a single Pt adatom at a square-microfacet (A-type) step on the Hf(0001) surface was studied in r2SCAN+rVV10 (remark: this method missed its lab check on barriers; the slab's magnetism may be an artefact), where its hopping barrier along the step's foot equals 0.767 eV, its Ehrlich-Schwoebel barrier by a hop (descent saddle less terrace saddle) equals 0.977 eV and its Ehrlich-Schwoebel barrier by exchange (descent saddle less terrace saddle) equals 0.502 eV. Within RPBE, a single Mg adatom at a square-microfacet (A-type) step on the Co(0001) surface (remark: the same calculation in r2SCAN+rVV10 missed its lab check on barriers; the program warned about an electronic state) is found to have a hopping barrier along the step's foot of 0.122 eV.